Computed values

crystal & symmetry & case & functional & result \\
\hline
BiYSe$_{3}$ & #62 & (001) surface plane & r2SCAN+rVV10 & ionization potential (semilocal DFT) 5.76 eV; electron affinity E$_{ea}$ calculated with a semilocal XC functional 4.46 eV \\
CdBe$_{15}$Si$_{16}$As$_{32}$ & #82 & - & r2SCANh & computed energy gap 1.75 eV \\